| Formula | Space group | Case | Functional | Remark | Equilibrium vacancy-mechanism diffusion activation energy Q, measured from its lowest-energy site [eV] |
|---|---|---|---|---|---|
| cubic Nb | Im3̄m, #229 | Sc solute | PBEsol on r²SCAN geometries | the same calculation in r2SCAN missed its lab check on differences between solutes | 3.03 |
| hexagonal Re | P6₃/mmc, #194 | Fe solute | r2SCAN | this method missed its lab check on differences between solutes | 4.76 |
| cubic Au | Fm3̄m, #225 | W solute | PBEsol on r²SCAN geometries | the same calculation in r2SCAN missed its lab check on differences between solutes | 2.49 |
| Ti | P63/mmc | dissolved Na | optB86b-vdW on r²SCAN geometries | the same calculation in r2SCAN missed its lab check on differences between solutes; this route is in doubt | 2.51 |